First-principles data

clean GaAs(110) slab, surface As atom (bonded to 3 Ga, and to Si of the adsorbate; 0.2 Å below the adsorbate-free surface's top heavy atom) beside the adsorbed product of the step SiMe3(NMe2) → SiMe3* + NMe2*, adsorption density 0.74 nm⁻² by HSE06 ΔSCF on r2SCAN+rVV10 geometries (remark: its lab check passed, but had no case like this; the product may have lower forms) → As 3d5/2 core-level shift with respect to the substrate line 0.21 eV